a-Se<sub>86</sub>P<sub>14</sub> by r2SCAN with HSE06's shift (remark: a learned potential made the glass; this method failed a lab check: Tauc gap, between like materials) -> theoretical Tauc gap 1.444 eV
a-Y<sub>2</sub>O<sub>3</sub>-ZrO<sub>2</sub> (molar ratio 39.9:60.1) by r2SCAN with HSE06's shift (remark: a learned potential made the glass) -> theoretical Tauc gap 5.306 eV, n at 633 nm 2.068
amorphous Si55B23Al22 oxide by r2SCAN with HSE06's shift (remark: a learned potential made the glass) -> theoretical Tauc gap 7.257 eV, n at 633 nm 1.483
amorphous Y47Hf32Sc21 oxide by r2SCAN with HSE06's shift (remark: a learned potential made the glass) -> theoretical Tauc gap 5.447 eV, n at 633 nm 2.047
a-In<sub>2</sub>O<sub>3</sub>-Al<sub>2</sub>O<sub>3</sub>-WO<sub>3</sub>-ZnO (molar ratio 44.6:20.7:19.8:14.9) by r2SCAN with HSE06's shift (remark: a learned potential made the glass) -> theoretical Tauc gap 3.443 eV, n at 633 nm 2.003
amorphous In72Zn22W6 oxide by r2SCAN with HSE06's shift (remark: a learned potential made the glass) -> theoretical Tauc gap 2.392 eV, n at 633 nm 2.127
a-TiO<sub>2</sub>-ZrO<sub>2</sub>-Nb<sub>2</sub>O<sub>5</sub> (molar ratio 44.4:38.6:17) by r2SCAN with HSE06's shift (remark: a learned potential made the glass) -> theoretical Tauc gap 4.148 eV, n at 633 nm 2.279
amorphous Al78Hf22 oxide by r2SCAN with HSE06's shift (remark: a learned potential made the glass) -> theoretical Tauc gap 5.879 eV, n at 633 nm 1.789
amorphous Si56Sr35P9 oxide by r2SCAN with HSE06's shift (remark: a learned potential made the glass) -> theoretical Tauc gap 6.381 eV, n at 633 nm 1.586
a-HfO<sub>2</sub>-Ta<sub>2</sub>O<sub>5</sub>-SiO<sub>2</sub> (molar ratio 88.3:6.4:5.3) by r2SCAN with HSE06's shift (remark: a learned potential made the glass) -> theoretical Tauc gap 5.285 eV, n at 633 nm 2.067
a-Ge<sub>47</sub>Se<sub>37</sub>S<sub>16</sub> by r2SCAN with HSE06's shift (remark: a learned potential made the glass; this method failed a lab check: Tauc gap, between like materials) -> theoretical Tauc gap 1.022 eV
amorphous SiO<sub>2</sub>/ZrO<sub>2</sub>-doped HfO<sub>2</sub> (10 mol% SiO<sub>2</sub> and 9 mol% ZrO<sub>2</sub>) by r2SCAN with HSE06's shift (remark: a learned potential made the glass) -> theoretical Tauc gap 5.453 eV, n at 633 nm 2.062